DFT results

1. K₂SCl₆ (space group Fm-3m, No. 225): WC hole mass (harmonic mean over directions) 1.913 m_e